DFT results

## Y grain-boundary diffusion in fcc Rh along the Σ5 (210)[001] symmetric tilt boundary
PBEsol results
remark: the same calculation in r2SCAN missed its lab check; may depend on the cell's width
activation energy for diffusion along [1$\bar{2}$0] (including any defect formation energy): 3.98 eV
change in diffusion activation energy from bulk to boundary (direction of lowest activation energy): -0.56 eV
activation enthalpy of s·δ·D$_{gb}$ relative to volume diffusion, lowest-energy direction: -2.63 eV

## Zn diffusion in bulk Ru
r²SCAN results
remark: this method missed its lab check
overall diffusion activation energy (migration plus any defect formation): 4.71 eV

## diffusive transport of hydrogen in the bulk of molybdenum
rev-vdW-DF2 results
remark: the same calculation in r2SCAN missed its lab check
overall diffusion activation energy (migration plus any defect formation): 0.16 eV

## Re diffusion along the Σ5 (310)[001] symmetric tilt grain boundary in fcc Ir
PBEsol results
remark: the same calculation in r2SCAN missed its lab check
activation energy for diffusion along [001] (including any defect formation energy): 2.75 eV